First-principles data

At the r²SCAN level, Pu2C3-type La2C3 (DFT-r2SCAN optimised crystal structure) shows a G/A (ballistic) across (001) of 0.163 ×10¹⁵ S/m², a G/A (ballistic) across (110) of 0.163 ×10¹⁵ S/m² and a G/A (ballistic) across (111) of 0.164 ×10¹⁵ S/m².